Computed values

Ta₄Co₃Au₂ intermetallic (I4/mmm) was studied in r²SCAN, where its energy gain of noncollinear order over the lowest collinear state equals 0.0 meV per magnetic atom, its stabilisation energy of non-collinear magnetic order at fixed crystal structure equals 0.0 meV per magnetic atom, its stabilisation energy of non-coplanar magnetic order with respect to the lowest-energy planar or collinear order equals 0.0 meV per magnetic atom, its energy gain ΔE of the lowest spin order identified, collinear or noncollinear, vs. the candidate's own order equals 0.0 meV per magnetic atom, its net magnetic moment per magnetic atom with unconstrained spin directions equals 1.89 μB and its magnetization allowing for noncollinear spins equals 0.47 T.